Calculated properties

## H loss from C2H4* to give CH2CH* and H* on the Si-terminated (210) facet of TiSi (axis convention b < c < a)
RPBE//rev-vdW-DF2 results
remark: not checked against measurements
reaction energy (each species adsorbed separately): -0.02 eV

## hydrogen-passivated Si(100)-2×1 surface with one hydrogen atom on each dimer atom, etch step (*O)(*Si)(*SiH)SiH + HCl(g) → (*Si)(*SiH)SiHCl + *OH (HCl breaking the Si-O back bond; O inserted in one of its back bonds), 1.18 nm² supercell
HSE06-D3(BJ)//r2SCAN+rVV10 results
remark: not checked against measurements
adsorption energy before reaction (negative if bound): -0.34 eV
reaction energy (from the separated reactants to the product): 0.46 eV

## amorphous In-Ga-Zn oxide (In:Ga:Zn = 1:3:2), O atom (bonded to 2 Ga and 1 Zn; 2.79 Å from the defect) at interstitial H (charge -1; as H on metal; nearest metals Zn at 1.7 Å, Zn at 2.1 Å, Ga at 2.5 Å, In at 3.2 Å and Zn at 3.4 Å)
HSE06 on r2SCAN geometries results
remark: such values missed their lab check; a learned potential made the glass; usually not the lowest form at this charge
quadrupole coupling C_Q of ¹⁷O: -3.96 MHz

## zinc monoxide (ZnO), Au_Zn center, -1 charge state, Au relaxed off-center, excluding scattering by free carriers, orientationally averaged
HSE06 (partly with r2SCAN force constants) + T-matrix and Boltzmann transport results
remark: the same calculation in r2SCAN missed its lab check on dopants that give free carriers; the defect's scattering is probably a little low
lattice thermal conductivity at 300 K (1e17 defects/cm³): 54.0 W/(m K)
lattice thermal conductivity at 300 K (1e18 defects/cm³): 52.4 W/(m K)
lattice thermal conductivity at 300 K (1e19 defects/cm³): 44.1 W/(m K)
lattice thermal conductivity at 300 K (1e20 defects/cm³): 25.8 W/(m K)
lattice thermal conductivity at 300 K (1e21 defects/cm³): 9.21 W/(m K)

## gaseous Ir(OH)2, name: dihydroxoiridium
ωB97M-V without VV10//ωB97X-D3(BJ) results
remark: a ground state's spin is unsure; spin-contaminated
dipole moment: 0.03 D

## gaseous Mo(OH)2Cl2
PBE0-D3(BJ)//ωB97X-D3(BJ) results
remark: the singlet is spin-contaminated, so the true gap may be twice this
energy of the singlet relative to the triplet: 35.9 kJ/mol

## cubic scandium sesquioxide, H_i center, in the lowest-lying minimum on its diffusion path
r²SCAN results
remark: not checked against measurements
relaxation volume (charge +1, Fermi level at the valence band top): 2.6 Å³
relaxation volume (charge +1, Fermi level at the conduction band bottom): 3.9 Å³

## magnesium monoxide (MgO), Br_O center, q = +1, no scattering by free electrons or holes
HSE06 (partly with r2SCAN force constants) + T-matrix and Boltzmann transport results
remark: the same calculation in r2SCAN missed its lab check on dopants that give free carriers; the defect's scattering is probably a little low
lattice thermal conductivity at 300 K (1e17 defects/cm³): 54.8 W/(m K)
lattice thermal conductivity at 300 K (1e18 defects/cm³): 54.5 W/(m K)
lattice thermal conductivity at 300 K (1e19 defects/cm³): 51.7 W/(m K)
lattice thermal conductivity at 300 K (1e20 defects/cm³): 38.6 W/(m K)
lattice thermal conductivity at 300 K (1e21 defects/cm³): 18.6 W/(m K)

## the aqueous cleavage of the Si-H bond of Si(OSiH3)(SiH3)(OH)-H (a cluster model of silicon with oxygen) by water, 3 further explicit waters, in pure water, associative path
ωB97M-V/SMD//B3LYP-D4 results
remark: this method missed its lab check; the change with temperature is unreliable
Gibbs energy barrier at 80 °C (largest rise from the reactants or any minimum reached first): 103.4 kJ/mol
log10 of the Eyring rate per bond in s⁻¹ (80 °C, in pure water): -2.4
Gibbs energy barrier at 160 °C (largest rise from the reactants or any minimum reached first): 117.7 kJ/mol
log10 of the Eyring rate per bond in s⁻¹ (160 °C, in pure water): -1.2

## adsorbate-free GaN(10-10), reaction B(C2H5)3(g) → B(C2H5)2* + C2H5* (dissociative adsorption; B(C2H5)2 goes to the N atom and C2H5 to the Ga atom) at two top atoms that surface each other across a trough (bare Ga and bare N), surface cell area 1.32 nm²
r2SCAN+rVV10 results
B-N distance at the transition state (a bond that the reaction forms): 1.59 Å
C-Ga distance at the transition state (a bond that the reaction forms): 2.19 Å
B-C distance at the transition state (a bond that the reaction breaks): 2.00 Å
lower bound on the transition state's imaginary frequency: 355 cm-1

## layered hexagonal (held flat) GaN with Sc on 33.3% of the cation sites, with the dopants confined to every second basal plane, stress-free, Ga32Sc16N48 cell
LDA results
remark: not checked against measurements
energy relative to the wurtzite phase: 197.8 meV per formula unit

## gaseous VEtCl3⁻, triplet, anion of: trichloro(ethyl)vanadium
ωB97X-D3(BJ) results
V-C distance (center to ligand): 2.036 Å
V-Cl distance (center to ligand): 2.269 Å
C-V-Cl angle: 106 degrees
Cl-V-Cl angle: 113 degrees

## H2O on fluorinated α-Al2O3(0001), bridging F density 15.3 × 10¹⁴ cm⁻², adsorbed without dissociation, 0.73/nm²
RPA+rSE@PBEsol//r2SCAN+rVV10 results
remark: not checked against measurements
adsorption energy (negative if bound): -0.13 eV

## the reaction Ru(CH2CHCHCH2)(CO)3(g) + 2 H2(g) → Ru(s) + 3/2 C2H4(g) + 3 CO(g) + CH4(g)
ωB97M(2) with measured sublimation enthalpies results
remark: the same calculation in ωB97M-V missed its lab check
reaction enthalpy at 298 K: 1.06 eV

## amorphous In-Si-O (In:Si = 5:1)
r²SCAN results
remark: a learned potential made the glass; not checked against measurements
share of O atoms with coordination number 2: 3 %
share of O atoms with coordination number 3: 58 %
share of O atoms with coordination number 4: 38 %
share of O atoms with coordination number 5: 0 %

## rutile TiO2 supercell (8 formula units) with 1 W substituting for Ti and 2 N for O, most stable of the configurations tested, unstressed, monoclinic Cm, axes as in ideal rutile with a ≤ b
PBEsol results
remark: the same calculation in PBEsol on the r2SCAN+rVV10 structure missed its lab check
optical permittivity along a: 7.94
optical permittivity along b: 7.94
optical permittivity along c: 9.17